Computed values

When an N atom (bonded to 2 C and Zr, and to Zn of the surface) of intact adsorbed Zr(NMe2)4 on clean amorphous InGaZnO4 surface (0.86 nm⁻² coverage) is calculated with r2SCAN ΔSCF on r2SCAN+rVV10 geometries (remark: its lab check passed, but had no case like this; one small patch, and a learned potential made the glass; partly dissociated, with a bond stretched by over 18%), the N 1s BE (vs. E_vac of the adsorbate-free surface, one-point calibration to experiment) is 404.35 eV. We ran RPBE//rev-vdW-DF2 on the reaction SiH3Cl* → SiH3* + Cl* on Si-terminated TiSi(210) (axes b < c < a) and found that its ETS − EIS, with the adsorbed reactant as initial state is 0.07 eV and its transition-state energy relative to the gas-phase reactant is -0.45 eV. We ran r2SCAN ΔSCF on r2SCAN+rVV10 geometries on a surface Ni atom (bonded to 4 Si, and to C of the adsorbate; 0.1 Å above the adsorbate-free surface's top heavy atom) beside intact adsorbed Co(CO)3(NO) on bare NiSi(010), in the setting Pnma, whose b is the shortest axis (coverage 0.89 per nm²) (remark: its lab check passed, but had no case like this; the thin slab distorts; the surface is metastable, as it has a lower form; partly dissociated, with a bond stretched by over 18%; a bond of the surface opens) and found that its Ni 2p3/2 CLS relative to the substrate component is -0.47 eV, its initial-state component of the Ni 2p3/2 binding energy shift with respect to the substrate line is -0.42 eV and its screening component of the substrate-referenced nickel 2p3/2 binding-energy shift is -0.05 eV. We ran rev-vdW-DF2//r2SCAN+rVV10 on (cyclopentadienyl)tris(dimethylamido)hafnium adsorbed on a full inhibitor layer of aniline (bound by aniline → C6H6N* + ½ H2; 1.9 per nm²), less one molecule per cell, on Ru (0001), bare (simulation cell cross-section 1.57 nm²) (remark: not checked against measurements) and found that its ΔE_ads for the molecularly adsorbed state (negative = stable) is -1.83 eV. We ran LDA on r2SCAN+rVV10 geometries on a free-standing HfO2 slab (parent phase: tetragonal P42/nmc, orientation: (101), cation layers: 5) (orientation given for a 3.6 × 3.6 × 5.2 Å bulk cell, 1×2 slab cell, adsorbate-free) (remark: not checked against measurements; it may have no barrier to the lower form; only metastable) and found that its specific surface energy (mean of both faces) is 1.5 J/m², its energy with respect to the bulk monoclinic (P21/c) phase is 522.5 meV per cation and its absolute value of the vacuum-level discontinuity across the film is 0.01 eV. We ran scalar-relativistic Hartree-Fock on a single gas-phase pair of neutral Na and Au atoms (lowest-lying state found, central collision (b = 0), energy in the centre-of-mass frame) (remark: not checked against measurements) and found that its closest-approach distance at 1000 eV is 0.544 angstrom and its closest-approach distance at 3000 eV is 0.3738 angstrom. We ran RPBE//rev-vdW-DF2 on CH2NH adsorbed on IrAl(110) exposing both Al and Ir atoms (remark: the same calculation in rev-vdW-DF2 missed its lab check on binding energies) and found that its Gibbs adsorption energy within the harmonic approximation at 200 °C and 10 Pa is 0.55 eV, its Gibbs adsorption energy within the harmonic approximation at 300 °C and 10 Pa is 0.83 eV and its Gibbs adsorption energy within the harmonic approximation at 400 °C and 10 Pa is 1.11 eV. When gaseous ZrCp(NH2)⁻ (doublet, anion of: amido(cyclopentadienyl)zirconium) is calculated with ωB97X-D3(BJ) (remark: a ground state's spin is unsure), the q_Hirshfeld(Zr) is -0.14 e, the Hirshfeld (stockholder) charge of coordinated cyclopentadienyl is -0.50 e, the Hirshfeld charge on the NH2 ligand is -0.36 e, the integrated spin density on the Zr atom (Hirshfeld partitioning) is 0.86, the Hirshfeld ρ_spin(Cp) is 0.16 and the Hirshfeld spin population of the amido group is -0.01. When an O atom (bonded to 2 In and 1 Ga at 1.86 to 2.07 Å) in amorphous InGaZnO_x (In/Ga/Zn molar ratio 3/1/2) (quenched structure 5, no defects) is calculated with r2SCAN with semicore states (remark: such values missed their lab check; a learned potential made the glass), the C_Q (e²qQ/h) of ¹⁷O is 4.61 MHz. We ran r2SCAN+rVV10 on a tetragonal PbTiO3(001) thin film (space group P4mm) with platinum (001) top and bottom electrodes shorted together (17 cation layers, PbO-terminated, -3% biaxial strain, fcc Pt strained to match the film, abrupt interfaces, single domain) (remark: this method missed its lab check; includes any change in the interface's bonding) and found that its change in electron Schottky barrier height on polarization reversal (P away from minus toward the electrode) is 0.79 eV, its change in electron barrier height on polarisation reversal (away from the electrode minus towards it, rescaled to a thick film) is 0.83 eV and its effective interfacial screening length is 0.031 angstrom. We ran r2SCAN+rVV10 on W(NtBu)2(NMe2)2 adsorbed on α-cristobalite SiO2(101) with 4.9 Si-CH3 per nm² (non-dissociative adsorption, θ = 0.61 nm⁻²) (remark: not checked against measurements) and found that its adsorption energy, negative when adsorption is favourable is -0.62 eV. When the gas-phase reaction MoCl5(NCO) → MoCl5 + NCO is calculated with a collision-limit estimate on PBE0-D3(BJ) (remark: not checked against measurements), the log10 of the upper limit to the high-pressure-limit rate constant (s⁻¹) at 200 °C is 0.8, the log10 of the upper limit to the high-pressure-limit rate constant (s⁻¹) at 300 °C is 4.0 and the log10 of the upper limit to the high-pressure-limit rate constant (s⁻¹) at 400 °C is 6.2. We ran RPBE//r2SCAN+rVV10 on the reaction SiH4(g) → SiH3* + H* (dissociative adsorption) at neighbouring atoms of two dimers in one row (bare Si and bare Si) on H-terminated Si(001)-(2×1) except at the reaction site (periodic surface cell, 2.36 nm²) (remark: not checked against measurements) and found that its ΔE_ads before reaction (negative if bound) is 0.11 eV and its reaction energy ΔE, separated reactants → product is -2.08 eV. We ran r2SCAN on wurtzite Al0.67Sc0.33N with 8.33% In on the cation sublattice (cell and ions relaxed to zero stress, single Al28Sc16In4N48 SQS cell) and found that its open-circuit LA velocity along c, vL^D is 8.28 km/s. We ran r2SCAN on P on the C site paired with a C interstitial in 4H-silicon carbide [P63mc] (4H polytype, charge -1, C1 symmetry, atom: the defect's C, with 1 C and 3 Si as neighbours) and found that its Einstein frequency along the stiffest axis (all other atoms fixed) is 1162 cm⁻¹, its Einstein wavenumber along the intermediate principal axis (all other atoms fixed) is 772 cm⁻¹ and its Einstein wavenumber along the softest principal axis (all other atoms fixed) is 395 cm⁻¹. When the gas-phase dissociation NHMe → CH2=NH + H (parent molecule: methylaminyl radical) is calculated with r2SCAN-D4//ωB97X-D3(BJ) (remark: not checked against measurements), the bond dissociation energy at 0 K is 1.53 eV. When wurtzite ZnO with 66.7% Mg on the cation sublattice (zero stress, single Mg32Zn16O48 SQS, monodomain state) is calculated with HSE06 (remark: not checked against measurements), the piezoelectric modulus e33 is 1.53 C/m², the piezoelectric modulus e31 is -0.62 C/m², the piezoelectric modulus e15 is -0.41 C/m² and the e31,eff of a substrate-clamped thin film is -1.49 C/m². We ran r2SCAN on diffusion of Mo-site Ta via Mo vacancies in Mo (molybdenum) [Im-3m] (path: the lowest for long-range travel) (remark: a rival form or path lies close; the same calculation in PBEsol missed its lab check) and found that its pressure derivative of the migration barrier, dE_m/dP is 0.2 Å^3, its minimum ∂Em/∂ε_biax over orientations, (110) plane, tensile strain positive is -52 meV/%, its biaxial strain sensitivity of the activation energy for migration, (110) plane, tension positive, signed maximum over orientations is 45 meV/%, its lowest (signed) strain coefficient of the migration energy among orientations, under uniaxial tension along [100] is -3 meV/% and its max. dE_m/dε over orientations (uniaxial stress ∥ [100], tensile ε > 0) is 0 meV/%. We ran one-shot HSE06 on r2SCAN+rVV10 orbitals and geometries on a free-standing (-111) slab of monoclinic (P21/c) Hf0.5Zr0.5O2 with 6 cation layers (Hf and Zr in alternate planes, bare, doped with 2 N for O and 1 O vacancy per 44 Å² cell, dopants in the middle layers) (remark: not checked against measurements; the k-mesh can miss a band edge) and found that its IP (surface with the higher vacuum level) is 7.67 eV, its ionisation energy on the lower-vacuum-level side is 7.40 eV, its χ (face with higher E_vac) is 3.29 eV, its electron affinity χ at the face with the lower vacuum level is 3.02 eV and its calculated band gap (counting any surface states) is 4.4 eV. When an extra Ge atom in organosilicate glass (SiCOH) with two methyl groups to three Si (charge +2, Fermi level at mid-gap, mean over cells' lowest sites) is calculated with HSE06 on r2SCAN geometries (remark: not checked against measurements; the glass is a bond-switching model), the solution energy with a gas-phase Ge atom as reference is 0.54 eV. We ran HSE06-D3(BJ)//r2SCAN+rVV10 on the etch step (*N)2SiF2 + HF(g) → (*N)SiF3 + *NH (HF breaking the Si-N back bond; once the site has reacted with 1 HF) on amorphous Si3N4 with 4.3 NH2 and 4.3 NH per nm² (at the Si that starts bonded to F at 1.59, F at 1.61, N at 1.73 and N at 1.75 Å, whose 1.73 Å bond breaks, 1.16 nm² cell) (remark: not checked against measurements; one patch of a glass that a learned potential made; one site of one small amorphous model; other bonds change too; the surface is metastable, as it has a lower form) and found that its relative energy of the product at the best site found (separated reactants as zero) is -1.28 eV. When a Ga atom (neighbours O at 1.81, 1.84 and 1.87 Å; H at 1.58 Å; nearest metal Zn at 2.93 Å; 1.58 Å from the defect) at interstitial H (charge -1; as H on metal; nearest metals Ga at 1.6 Å, Ga at 2.0 Å, Zn at 2.6 Å, Zn at 3.1 Å and In at 3.3 Å) in amorphous InGaZnO_x (In/Ga/Zn molar ratio 2/1/3) is calculated with r2SCAN (remark: not checked against measurements; a learned potential made the glass; usually not the lowest form at this charge; without the cell's charged background, about 0.2 eV higher per unit of positive charge; with the core hole its sign may differ), the initial-state Ga 1s core-level binding energy shift relative to the Ga average in the defect-free film is -0.10 eV and the change in the atom's initial-state Ga 1s binding energy on introducing the defect is 0.00 eV. When O at a substitutional site in diamond (carbon) (net charge: -1, unpaired electrons: 1) is calculated with HSE06 (remark: rough, as its spin state depends on the k-points), the O self-force constant along the softest principal axis is 11.9 eV/Å², the on-site force constant of O along the intermediate principal axis is 30.0 eV/Å² and the maximum principal value of the onsite force-constant tensor Φii of the oxygen atom is 53.3 eV/Å². We ran r2SCAN+rVV10 on w-GaN with 12.5% Ti and 4.17% compensating vacancies on the cation sublattice (cell and ions relaxed to zero stress, single Ga40Ti6N48 SQS cell) and found that its cell volume normalized per cation site is 22.85 Å^3, its axial ratio c/a is 1.616 and its mean internal coordinate u is 0.3784. When Sc-substituted polar orthorhombic HfO2 with Sc on 6.25% of cation sites, having compensating vacancies on 1.56% and uncompensated vacancies on 1.56% of its O sites (fully relaxed (zero stress), one Hf30Sc2O62 SQS realization, single ferroelectric domain, Voigt axes 1 ∥ long lattice vector and 3 ∥ P counted from fluorite) is calculated with r2SCAN+rVV10 (remark: not checked against measurements), the piezoelectric tensor component d33 is -2.3 pm/V, the piezoelectric tensor component d31 is -1.9 pm/V, the piezoelectric tensor component d32 is -1.7 pm/V, the piezoelectric tensor component d15 is -2.0 pm/V, the piezoelectric tensor component d24 is 7.2 pm/V and the effective thin-film piezoelectric constant d33,f, clamped in plane, along c is -3.41 pm/V. We ran transition-state theory on rev-vdW-DF2//r2SCAN+rVV10 on the reaction Cl* + AsH3 → AsH2* + HCl on Si0.5Ge0.5(100)-(2×1):Cl (1 Cl per dimer atom) (at a gas pressure of 10 Pa, in a 1.22 nm² simulation cell) (remark: this method missed its lab check on sticking probabilities; one random arrangement of the alloy) and found that its Arrhenius activation energy of the reaction from the adsorbed state at 250 °C is 0.94 eV, its common logarithm of the forward reaction rate coefficient (per second, from the adsorbed state) at 250 °C is 1.8, its log10(k_−1/s⁻¹) for the reverse step at 250 °C is 7.8 and its log10 of the fraction of impinging molecules that react at 250 °C is -11.7. When EtCOOH adsorbed on Ir(111), with a quarter layer of O in fcc hollows (2×2) (non-dissociative adsorption, θ = 0.98 nm⁻²) is calculated with rev-vdW-DF2 (remark: at best metastable, as a reacted form is lower in r2SCAN+rVV10), the d_min(O_ads-Ir_surf) is 2.13 angstrom. When the gas-phase reaction Si(OMe)3(OtBu) → Si(OH)(OMe)3 + Me2C=CH2 is calculated with transition-state theory on ωB97M(2)//PBE0-D3(BJ) (remark: not checked against measurements), the log10(k∞/s⁻¹) at 200 °C is -11.8, the log10(k∞/s⁻¹) at 300 °C is -7.2 and the log10(k∞/s⁻¹) at 400 °C is -4.1. We ran r2SCAN+rVV10 on HfCl4 adsorbed on a full inhibitor layer of CF3COOH (bound by CF3COOH → C2O2F3* + ½ H2; 6.1 per nm²), less one molecule per cell, on Cu (111), bare (simulation cell cross-section 1.48 nm²) (remark: not checked against measurements; it binds more strongly between the inhibitors) and found that its ΔE_ads for the molecularly adsorbed state (negative = stable) is -0.70 eV. We ran rev-vdW-DF2//r2SCAN+rVV10 on the reaction Cu(acac)2 → Cu(acac)* + acac* (dissociative adsorption) on bare Rh(111) (0.99 nm² cell) (remark: not checked against measurements; its electronic state is in doubt; r2SCAN+rVV10's magnetism here may be an artefact) and found that its reaction energy ΔE, separated reactants → product is -2.97 eV. We ran RPBE ΔSCF on r2SCAN+rVV10 geometries on a Ga atom (bonded to 6 O) of gaseous tris(acetylacetonato)gallium (Ga(acac)3) (isolated molecule) (remark: its lab check passed, but lacked some of these elements) and found that its Ga 2p3/2 XPS chemical shift vs. Ga bonded to 3 C in gas-phase TMGa is -0.66 eV. When interstitial Co in wurtzite GaN [P63mc] (net spin 3 μB at charge +2 and 2 μB at charge +1) is calculated with DD-r2SCAN (remark: such values missed their lab check), the structural relaxation energy of the q = +2 state from the atomic positions of the q = +1 state is 0.63 eV, the Huang–Rhys factor in charge state +2, starting from the geometry of charge state +1 is 13, the effective phonon energy ħΩ in charge state +2, along the +2/+1 configuration coordinate is 43 meV, the structural relaxation energy of the q = +1 state from the atomic positions of the q = +2 state is 0.63 eV, the Huang–Rhys factor in charge state +1, starting from the geometry of charge state +2 is 13 and the effective phonon energy ħΩ in charge state +1, along the +2/+1 configuration coordinate is 43 meV.